BiLaLi2Se4 (P2/m) by PET-OMat-S (machine-learned potential) => formation enthalpy -1.2 eV/atom
Fe2Sr2As2N (C2/m) by HSE06 (remark: doubtful: the cells may be in different spin or electronic states, so their differences needn't come from the stated change) => density of states within about 0.4 eV of the Fermi energy 0.401 states/eV per atom